Calculated properties

Task: estimate the HSE06 result for monoclinic ordered Cd0.5Hg1.5GeTe4 (C2).
Answer: mean distance from Hg to its 4 nearest neighbours 2.844 Å and mean distance from Cd to its 4 nearest neighbours 2.846 Å

Task: estimate the r2SCAN+rVV10 result for the (11-20) surface of trigonal RbCdIrCl6 (P312) (6.5 Å slab).
Answer: calculated smallest direct gap 1.189 eV

Q: What does LDA give for the (11-20) surface of Ag6Cu (R-3) (7.5 Å film) (remark: doubtful)?
A: The density of states within about 0.2 eV of the Fermi level is 0.262 states/eV per atom.

Q: What does PBEsol give for the (110) surface of orthorhombic Mg2FeGa3 (Cmcm) (9.0 Å slab)?
A: The work function is 4.01 eV.

Task: estimate the HSE06 result for trigonal Hf6CN (P312).
Answer: calculated band gap 0.00 eV

Task: estimate the r2SCAN result for Fe_{Cu} in stannite Cu2CdSnTe4 (12.5% Fe substitution).
Answer: lattice constant a 6.266 Å, lattice constant c 12.40 Å, mean distance from the doped site to its 4 nearest neighbours 2.618 Å and change in volume per atom 0.650 %

Q: What does MACE-MPA-0+D3(BJ) (machine-learned potential) give for Sn_{Ge} in spinel Mg2GeO4 (sublattice concentration 1/8)?
A: The substitution energy is 0.57 eV.

Q: What does vdW-DF2 give for a sheet of CaBi2S4 (R-3m) (1 layer)?
A: The electron affinity is 5.41 eV.